Calculated properties

r2SCAN predicts that a Ga substitutional on Sn in orthorhombic perovskite SnCdO3 (1/8 substitution) has an a of 5.587 Å, a cell length b of 7.872 Å, a unit cell dimension c of 5.445 Å, a doped-site bond distance d_avg, averaged over the 6 nearest neighbours of 2.011 Å and an atomic volume change ΔΩ/Ω_0 of -1.199 %.
PBEsol gives Nb2TiAs in I-4 a cell volume per atom of 16.6 Å3/atom.
rVV10 predicts that a Cl substitutional on Te (6-fold site) in GeAs2Te4 in R-3m (1/16 substitution) has an energy of substitution of -0.79 eV.
PBEsol gives WTi2C2 in R3m an average DOS within approximately ±0.4 eV of the Fermi level of 0.364 states/eV per atom, a Hill shear modulus of 142.8 GPa, a VRH-averaged elastic modulus E of 360.5 GPa, an elastic modulus C11 of 453.0 GPa, an elastic modulus C12 of 151.2 GPa and an elastic modulus C13 of 148.0 GPa.
PBEsol predicts that In substituting for Pb in β-LiPb in Pm-3m (1 in 16) has an energy of substitution of 0.07 eV.
r2SCAN+SOC predicts that an Au substitutional on Ir (next to 4 Ir, 6 Ta and 2 W) in Ir4WTa3 in Pmmm (1/16 substitution) has an average DOS within approximately ±0.4 eV of the Fermi level of 0.591 states/eV per atom.
r2SCAN gives the (110) surface of MoCo2Al in P4/mmm (9.5 Å film) a work function of 4.63 eV.
r2SCAN+D4+SOC gives a neutral In self-interstitial in InCsBr3 in R-3 (cell size N_atoms = 30) a theoretical largest gap near E_F of 0.571 eV and a theoretical energy gap between occupied and unoccupied states of 0.000 eV.
r2SCAN+D3(BJ)-ATM predicts that the (11-20) surface of SnZrBr6 in R-3 (17.1 Å film) has a surface energy γ of 0.22 J/m2.
PBEsol predicts that ZrGeO4 in I41/amd has an electron band mass of 0.57 m0.
r2SCAN gives a 2D sheet of TlAuBr4 in C2/m (2 ML) a theoretical smallest direct gap of 1.232 eV.
HSEsol predicts that Sr substituting for Ba (8-fold site) in Ba3Zn2Sn2 in C2/m (1 in 12) has an average DOS within approximately ±0.4 eV of the Fermi level of 0.472 states/eV per atom.
MACE-MPA-0 (machine-learned potential) predicts that a neutral Al self-interstitial in Sn2AlBa3O9 in P-3m1 (30-atom simulation cell, with respect to the elemental phases) has an E_form of -3.77 eV.
PET-OMat-S (machine-learned potential) gives Sn3Pt7 in C2/m a cell volume per atom of 17.3 Å3/atom.
HSE06 gives Ni2WNbGe2 in Pmn21 an enthalpy of formation of -0.33 eV per atom.
HISS gives WNb2TaP4 in Pmm2 an average DOS within approximately ±0.4 eV of the Fermi level of 0.274 states/eV per atom.
HSE06 gives Cd substituting for Sn in SnSb2Te4 in R-3m (1 in 4) a theoretical largest gap near E_F of 0.559 eV and a theoretical energy gap between occupied and unoccupied states of 0.559 eV.
PBE0 predicts that BaSrSi in Pnma has a theoretical largest gap near E_F of 0.945 eV and a theoretical energy gap between occupied and unoccupied states of 0.945 eV.
r2SCAN gives Ni substituting for Zn in Cu2ZnGeTe4 in I-4 (1 in 4) an energy of substitution of 0.93 eV.
SG4 predicts that the (101) surface of Y3CBi in P4/mbm (7.9 Å film) has a work function of 2.80 eV.
MACE-MPA-0 (machine-learned potential) predicts that a neutral Hf-on-Fe antisite in Ga2Ir2Fe2TiHf in P-4m2 (32-atom simulation cell, with respect to the elemental phases) has an E_form of 0.80 eV.
r2SCAN+SOC predicts that a Mg substitutional on Zn in Al3ZnRu2 in P4/mmm (1/4 substitution) has an energy of substitution of 0.40 eV.
r2SCAN-L predicts that the (100) surface of TaRh in Pmma (20.4 Å film) has an average DOS within approximately ±0.2 eV of the Fermi level of 0.735 states/eV per atom.
r2SCAN gives an Ag substitutional on Nb in β-Nb2C (1/18 substitution) an average DOS within approximately ±0.4 eV of the Fermi level of 0.456 states/eV per atom.